Computed values

According to DFT-r2SCAN, Ti substituting for Si at the coincidence interface of C54 TiSi2(001) with bcc Ta(110) (most stable site, one antisite atom per 1.18 nm², matched at 6:15 surface cells, rotated by 10.7°, Ta strained by 1.6% and 0.2%, with a the shortest axis and c the longest) (remark: an idealized interface, with no sites tried inside the Ta) has a distance from the Ti antisite atom to the nearest Si atom of 2.49 Å, a d_min(Ti-Ti) from the antisite atom of 2.73 Å, a Bader charge of the Ti antisite of 1.14 e, a Ti antisite Hirshfeld magnetic moment of 0.00 μB and a Voronoi volume of the Ti antisite of 15.7 Å^3.